{"formula": "Hf4ZrN5", "sg": "R-3m", "case": "-1.5% biaxial strain in the (0001) plane, other dimensions held", "xc": "PBEsol", "mean nearest-neighbour (NN) spacing [Å]": 2.219, "shortest N nearest-neighbour distance [Å]": 2.198, "distance from nitrogen to the furthest atom in its first coordination sphere [Å]": 2.268}
{"formula": "Pb2TiSnO6", "sg": "P4/mmm", "case": "on the lattice of Ca2TiSnO6", "xc": "PBE", "mean nearest-neighbour (NN) spacing [Å]": 2.122, "average distance from the Pb site to its 12 nearest neighbors [Å]": 2.811}
{"formula": "W2Mo3", "sg": "C2/m", "case": "+1.5% uniaxial strain along [100], other dimensions held", "xc": "r²SCAN", "mean nearest-neighbour (NN) spacing [Å]": 2.742, "shortest W nearest-neighbour distance [Å]": 2.744, "distance from tungsten to the furthest atom in its first coordination sphere [Å]": 2.762}
{"formula": "W10GeSi5", "sg": "Fmm2", "case": "+3.6% uniaxial strain along [010], other dimensions held", "xc": "PBEsol", "mean nearest-neighbour (NN) spacing [Å]": 2.540, "shortest Si nearest-neighbour distance [Å]": 2.470, "distance from silicon to the furthest atom in its first coordination sphere [Å]": 2.855}
{"formula": "face-centered cubic Cu", "observed": "a = 3.615 Å (291 K, X-ray diffraction)", "xc": "PBE", "mean nearest-neighbour (NN) spacing [Å]": 2.576, "length of lattice vector a [Å]": 3.642, "average distance from the Cu site to its 12 nearest neighbors [Å]": 2.576}
{"formula": "cubic ZrN", "case": "under uniaxial strain of +3% in the [001] direction, other dimensions fixed", "xc": "PBEsol", "mean nearest-neighbour (NN) spacing [Å]": 2.276, "shortest Zr nearest-neighbour distance [Å]": 2.276, "distance from zirconium to the furthest atom in its first coordination sphere [Å]": 2.344}
{"formula": "MoSe2", "case": "atomically thin sheet, biaxial strain ε∥ = +1%", "xc": "PBE", "mean nearest-neighbour (NN) spacing [Å]": 2.548, "thickness between the outermost atoms [Å]": 3.316, "shortest Se nearest-neighbour distance [Å]": 2.548, "distance from selenium to the furthest atom in its first coordination sphere [Å]": 2.548}
{"formula": "NiAs-type MoN", "sg": "P63/mmc, #194", "case": "under uniaxial strain of +4.5% in the [11-20] direction, other dimensions fixed", "xc": "PBEsol", "mean nearest-neighbour (NN) spacing [Å]": 2.179, "shortest N nearest-neighbour distance [Å]": 2.179, "distance from nitrogen to the furthest atom in its first coordination sphere [Å]": 2.192}
{"formula": "TiSnS4", "case": "atomically thin sheet, biaxial strain ε∥ = +2.4%", "xc": "PBE", "mean nearest-neighbour (NN) spacing [Å]": 2.504, "thickness between the outermost atoms [Å]": 2.826, "shortest S nearest-neighbour distance [Å]": 2.470, "distance from sulfur to the furthest atom in its first coordination sphere [Å]": 2.652}
{"formula": "In4TeSeS2", "case": "atomically thin sheet, uniaxially strained in-plane by +2%, normal to a shortest lattice vector, remaining dimensions unchanged", "xc": "r²SCAN", "mean nearest-neighbour (NN) spacing [Å]": 2.600, "thickness between the outermost atoms [Å]": 5.540, "shortest Te nearest-neighbour distance [Å]": 2.816, "distance from tellurium to the furthest atom in its first coordination sphere [Å]": 2.836}
{"formula": "Zn2HfSnO6", "sg": "R3, #146", "case": "+1.5% [0001]/[11-20] shear strain", "xc": "PBE", "mean nearest-neighbour (NN) spacing [Å]": 2.004, "shortest Sn nearest-neighbour distance [Å]": 2.072, "distance from tin to the furthest atom in its first coordination sphere [Å]": 2.119}
{"formula": "RuIr3O8", "sg": "R-3, #148", "case": "under biaxial strain of -2.4% in the (0001) plane, other dimensions fixed", "xc": "PBE", "mean nearest-neighbour (NN) spacing [Å]": 1.965, "shortest O nearest-neighbour distance [Å]": 1.965, "distance from oxygen to the furthest atom in its first coordination sphere [Å]": 1.996}